Calculated properties

Formula  Space group  System  Method  Remark  Result
ruthenium dioxide (RuO2)  #136  rutile structure, shear on the (010) plane in the [001] direction, remaining stresses relaxed to zero  r2SCAN  run without spin, though a magnetic state lies lower at the highest stress  shear-induced dilatation at 21% shear strain 0.3 %; shear-induced dilatation at 24.5% shear strain 0.6 %
cobalt aluminide (CoAl)  #221  under [221] uniaxial tensile stress  r2SCAN  run without spin, though a magnetic state lies lower at the highest stress; past the first instability in r2SCAN  volume change at 17.5% tensile strain 11.0 %; volume change at 20% tensile strain 12.2 %; volume change at 22.5% tensile strain 13.6 %; volume change at 25% tensile strain 15.0 %; volume change at 27.5% tensile strain 16.3 %; volume change at 30% tensile strain 17.4 %
strontium fluoride (SrF2)  #225  fluorite structure, (111)[11-2] shear, other stress components relaxed  r2SCAN  past the first instability in r2SCAN  shear-induced dilatation at 24.5% shear strain 1.4 %; shear-induced dilatation at 28% shear strain 2.2 %; shear-induced dilatation at 31.5% shear strain 3.5 %; shear-induced dilatation at 32.4% shear strain 3.9 %; shear-induced dilatation at 33.2% shear strain 4.6 %; shear-induced dilatation at 35% shear strain 6.5 %
tungsten (W)  #229  ordered alloy with Be substituting for 1 of 16 W atoms, neutral W15Be supercell, space group Pm-3m, uniaxial tension along [100], transverse stresses relaxed  r2SCAN  -  volume change at 15% tensile strain 4.3 %; volume change at 17.5% tensile strain 4.3 %
CdSe  F-43m  in tension along [110], other stresses relaxed  r2SCAN  -  volume change at 15% tensile strain 0.4 %; volume change at 17.5% tensile strain -0.7 %; volume change at 20% tensile strain -2.4 %; volume change at 22.5% tensile strain -4.6 %
niobium trialuminide (NbAl3)  #139  D0₂₂, (010)[100] shear, other stress components relaxed  r2SCAN  -  shear-induced dilatation at 1.4% shear strain 0.0 %; shear-induced dilatation at 3.5% shear strain 0.1 %; shear-induced dilatation at 7% shear strain 0.5 %; shear-induced dilatation at 10.5% shear strain 1.2 %; shear-induced dilatation at 14% shear strain 2.2 %; shear-induced dilatation at 17.5% shear strain 3.3 %
sodium chloride (NaCl)  #225  under [111] uniaxial tensile stress  r2SCAN  -  volume change at 1% tensile strain 0.4 %; volume change at 2.5% tensile strain 1.1 %; volume change at 5% tensile strain 2.4 %; volume change at 7.5% tensile strain 3.8 %; volume change at 10% tensile strain 5.2 %; volume change at 12.5% tensile strain 6.7 %
indium arsenide (InAs)  #216  strained along the (100) plane normal, no lateral cell relaxation  r2SCAN  -  volume change at 18% tensile strain 18.0 %; volume change at 21% tensile strain 21.0 %; volume change at 24% tensile strain 24.0 %; volume change at 27% tensile strain 27.0 %; volume change at 30% tensile strain 30.0 %; volume change at 33% tensile strain 33.0 %
ruthenium (Ru)  #194  ordered alloy with Y substituting for 1 of 16 Ru atoms, neutral Ru15Y supercell, space group P-6m2, uniaxial tension along [0001], all other stress components relaxed  r2SCAN  run without spin, though a magnetic state lies lower at the highest stress  volume change at 15% tensile strain 8.7 %; volume change at 17.5% tensile strain 10.0 %; volume change at 20% tensile strain 11.5 %